* Sr3IrO6 (Ia-3, No. 206): r2SCAN+rVV10 density 5.85 g/cm³, energy above competing phases 168 meV/atom, cohesive energy 5.25 eV/atom